ordered Ga0.5Al1.5O3 (#155), R32 order with 50% unlike pairs
functional: MACE-MPA-0+D3(BJ) (machine-learned potential)
total energy with respect to the R3-ordered phase: 8.308 meV per atom

In3ScO6 (#155)
functional: PW91
remark: doubtful: it includes the strain energy of another functional's geometry
total energy with respect to the R3-ordered phase: -0.381 meV per atom